Simulation summary

OFR2 gives POBr [P4/nmm] an electron band mass of 0.19 m0. rev-vdW-DF2 predicts that SrCuGe<sub>3</sub> [I4mm] has a softest optical mode frequency at q = 0 (negative if unstable) of 81.08 cm^-1. PBEsol predicts that TaCuAl [Imma] has a cell volume per atom of 14 Å3/atom. HSE06 predicts that SbSeO [I4/mmm] has a formation energy from the elements of -0.6 eV/atom.